Computed values

Li on Mg's site in Mg3ZnO4 (P-43m) was studied in r2SCAN with HSE06 band edges (remark: further charges may be stable), where its transition level above valence band (0/-1) equals 1.78 eV and its transition level below conduction band (0/-1) equals 2.67 eV. Diffusion of interstitial manganese in ZnS (zinc-blende, charge state +2, unpaired electrons: 5) was studied in DFT (r2SCAN) (remark: this method missed its lab check), where its migration barrier (in all three dimensions) equals 0.82 eV. The point defect Al(Zn) in RbZn4(BO3)3 (No. 13) (Wyckoff site 4g, x = 0.21, y = 0.33, z = 0.56, growth conditions minimizing the defect's E_form) was studied in r2SCAN with HSE06 band edges, where its formation energy with Fermi level at valence band top (charge +1) equals -2.54 eV. The point defect Mg(La) in TlLaGeSe4 (No. 61) was studied in r2SCAN+rVV10 with HSE06 band edges, where its zero phonon line (electron capture at charge 0) equals 1.66 eV, its relaxation energy (electron capture at charge 0) equals 0.72 eV, its mean phonon energy (electron capture at charge 0) equals 16 meV, its lower bound on the Huang Rhys factor (electron capture at charge 0) equals 44.1, its classical barrier to nonradiative capture (electron capture at charge 0) equals 0.31 eV and its emission peak if radiative (electron capture at charge 0) equals 0.95 eV. Within DFT (r2SCAN), the HfPdSb(001) surface (No. 62) (terminated by Pd over Sb) is found to have a surface energy of 1.1 J/m2. The point defect V(O)× in MgCd2O3 (No. 36) (8b position, fractional coordinates (0.15, 0.32, 0.9), oxygen-rich conditions) was studied in DFT (r2SCAN), where its unrelaxed formation energy equals 3.73 eV and its change of net moment equals 0.0 μB. Within DFT (r2SCAN), the Ca2CuFeO3Se(001) surface (No. 129) (terminated by a half-occupied layer of Cu over Se, from the bulk band edges) is found to have an ionization energy of 5.1 eV. Al on Ge's site in La3CuGeSe7 (P63) (in the growth that favours it most) was studied in r2SCAN+rVV10 with HSE06 band edges, where its formation energy with Fermi level in mid gap equals -0.53 eV. Within r2SCAN with HSE06 band edges, interstitial O in La4Al2O9 (P21/c) (in the growth that favours it most) (remark: further charges may be stable) is found to have a formation energy with Fermi level in mid gap of 0.90 eV. A self-trapped hole in BiInO3 (Pna21) was studied in DFT (r2SCAN), where its trapping energy equals 0.46 eV, its level above valence band equals 1.18 eV, its distortion energy equals 0.72 eV and its hopping barrier equals 0.13 eV. Within DFT (r2SCAN), the Sc5Sn3(0001) surface (No. 193) (terminated by Sc3Sn3 over 2 Sc) is found to have a work function of 4.4 eV. A disordered solid solution of MoS0.222Se1.778 (No. 194) was studied in r2SCAN+rVV10, where its mixing energy equals 0.9 meV/atom, its interaction parameter equals 0.013 eV per shared site, its density equals 6.61 g/cm³ and its volume above Vegard's law equals 0.2 %. N(O)-Al(Ga) in β-Ga2O3 (No. 12) was studied in hybrid DFT (HSE06) (remark: Al_Ga–N_O(+3) has rearranged away from the named sites), where its net spin moment (charge +3) equals 0 μB. the TbPdGa2(110) surface (No. 63) (terminated by 2 Ga over Pd) was studied in DFT (r2SCAN), where its surface energy equals 1.5 J/m2. Within DFT (r2SCAN), F(i)-C(Si) in zinc blende Si0.5Ge0.5 (ordered alloy) (remark: the host may rearrange around C_Si–F_i(0); C_Si–F_i(-1) can rearrange into a lower defect) is found to have a metastable transition level above valence band (0/-1) of 0.29 eV. pyroxmangite (MnSiO3) was studied in r2SCAN+U, where its net magnetic moment equals 0.0 μB/atom.